Simulation summary

Crystal & Space group & Theory & Average electron effective mass [m_0] \\
\hline
orthorhombic In$_{2}$GaP$_{3}$ & Cmc2$_{1}$ & r2SCAN & 0.10 \\